Simulation summary

Task: estimate the DD-PBE0 on HSE06 geometries result for the vacancy-silicon pair (V_O–Si_Zr) in monoclinic ZrO₂ (space group P2₁/c) (charge -1, spin 1/2, on the O site with 3 Zr at a mean 2.09 Å, about C1 symmetry, nucleus: Zr with 6 O at 2.03 to 2.20 Å, 3.45 Å from the atom with the most spin).
Answer: quadrupole coupling eQVzz/h of ⁹¹Zr -67.6 MHz and net spin on the atom (in its Voronoi cell) 0.038 electrons

Q: What does r²SCAN on HSE06 geometries give for C on O's site next to Y on Zr's site in HfZrO4 (space group Pc) (polar orthorhombic phase, Hf and Zr in alternate (001) planes, charge +2, spin 1/2, on the O site with 2 Hf and 2 Zr at a mean 2.19 Å, about C1 symmetry, nucleus: Zr with 6 O at 2.06 to 2.19 Å and 1 C at 2.34 Å, 2.34 Å from the atom with the most spin)?
A: The quadrupole coupling eQVzz/h of ⁹¹Zr is 26.5 MHz and the net spin on the atom (in its Voronoi cell) is 0.069 electrons.

Q: What does DD-PBE0 on HSE06 geometries give for the lanthanum-fluorine pair (La_Zr–F_O) in zircon-type ZrSiO₄ (charge -1, spin 1/2, about Cs symmetry, nucleus: Zr with 7 O at 2.14 to 2.35 Å and 1 F at 2.38 Å, with the most spin) (remark: not checked against measurements; this charge is never the stable one)?
A: The quadrupole coupling eQVzz/h of ⁹¹Zr is -49.0 MHz.